NiAs-type IrSn, +4.5% uniaxial strain along [1-100], other dimensions held / GGA-PBE (remark: doubtful) / energy difference ΔE with respect to the unstrained lattice 23.31 meV per atom
Hg4Zn4S3Te5 [P3m1], +2.4% uniaxial strain along [1-100] / PET-MAD-S 1.6+D3(BJ) (machine-learned potential) / energy difference ΔE with respect to the unstrained lattice 2.234 meV per atom / uniaxial stress σ (positive in tension) 1.035 GPa
CsKH2F4 [I422, no. 97], +2.4% biaxial strain in the (001) plane / GGA-PBEsol / energy difference ΔE with respect to the unstrained lattice 1.871 meV per atom / average in-plane normal stress (+ tensile, − compressive) 1.114 GPa
Ru7Co [P4/mmm, no. 123], +1.6% uniaxial strain along [001], other dimensions held / SevenNet-l3i5 (machine-learned potential) / energy difference ΔE with respect to the unstrained lattice 3.906 meV per atom / uniaxial stress σ (positive in tension) 5.710 GPa
Cd4SSeTe2 [Pm, no. 6], +3% biaxial strain in the (001) plane, other dimensions held / Stillinger-Weber (force field) / energy difference ΔE with respect to the unstrained lattice 18.70 meV per atom / average in-plane normal stress (+ tensile, − compressive) 3.169 GPa
La2ScAlO6 [C2/m, no. 12], -1.5% biaxial strain in the (100) plane / r²SCAN / energy difference ΔE with respect to the unstrained lattice 6.722 meV per atom / average in-plane normal stress (+ tensile, − compressive) -5.793 GPa
Ga2AlAs3 [Imm2], +1% biaxial strain in the (001) plane / GGA-PBEsol / energy difference ΔE with respect to the unstrained lattice 1.455 meV per atom / average in-plane normal stress (+ tensile, − compressive) 1.080 GPa
AuAg2PdIn [R3m, no. 160], -3.6% biaxial strain in the (0001) plane, other dimensions held / MACE-MPA-0 (machine-learned potential) / energy difference ΔE with respect to the unstrained lattice 29.85 meV per atom / average in-plane normal stress (+ tensile, − compressive) -8.114 GPa
Mg2CdZnO4 [P4/mmm, no. 123], +2% uniaxial strain along [110] / DFT-LDA / energy difference ΔE with respect to the unstrained lattice 2.592 meV per atom / uniaxial stress σ (positive in tension) 4.299 GPa
wurtzite ZnS, +1.2% biaxial strain in the (0001) plane / MACE-MPA-0 (machine-learned potential) / energy difference ΔE with respect to the unstrained lattice 2.587 meV per atom / average in-plane normal stress (+ tensile, − compressive) 1.670 GPa
Zr3O [R32], +0.75% shear strain between [0001] and [1-100] / PET-MAD-S 1.6 (machine-learned potential) / energy difference ΔE with respect to the unstrained lattice 0.255 meV per atom / τ 0.576 GPa
Tl3SbS3 [R3m, no. 160], +2.25% uniaxial strain along [11-20] / SevenNet-0 (machine-learned potential) / energy difference ΔE with respect to the unstrained lattice 0.167 meV per atom / uniaxial stress σ (positive in tension) 0.094 GPa
Ga4N3Cl3, sheet, +1% uniaxial strain along a shortest lattice vector / PET-OMat-S+D3(BJ) (machine-learned potential) / energy difference ΔE with respect to the unstrained lattice 1.068 meV per atom / uniaxial stress as force per unit width (positive for tension) 1.246 N/m
Cu [Fm-3m], +2% biaxial strain in the (001) plane / EAM (force field) / energy difference ΔE with respect to the unstrained lattice 2.659 meV per atom / average in-plane normal stress (+ tensile, − compressive) 1.660 GPa
K2NiF4-type Sr2ZrO4, -4.5% biaxial strain in the (001) plane, other dimensions held / PET-OMat-S (machine-learned potential) / energy difference ΔE with respect to the unstrained lattice 66.45 meV per atom / average in-plane normal stress (+ tensile, − compressive) -16.98 GPa
CdCl2 [R-3m, no. 166], -2% uniaxial strain along [11-20] / DFT-LDA / energy difference ΔE with respect to the unstrained lattice 1.697 meV per atom / uniaxial stress σ (positive in tension) -1.044 GPa